PBEsol gives Ni₂Cu₃Ag in Amm2 an excess enthalpy over a mechanical mixture of I4/mmm NiCu₂ and I4/mmm NiAg₂ of 37.54 meV atom⁻¹.

PBEsol predicts that Ni₂CuAg₃ in Amm2 has an excess enthalpy over a mechanical mixture of I4/mmm NiCu₂ and I4/mmm NiAg₂ of 37.67 meV atom⁻¹.